Computed values

NiMgP (P4/nmm) by PBEsol → elastic constant C33 200.6 GPa, elastic constant C44 65.61 GPa, Drude plasma energy (mean over directions) 4.283 eV, Drude plasma energy (in the basal plane) 4.454 eV, Drude plasma energy (along c) 3.919 eV, resistivity times mean free path, ρλ (mean over directions) 12.47 10⁻¹⁶ Ω m²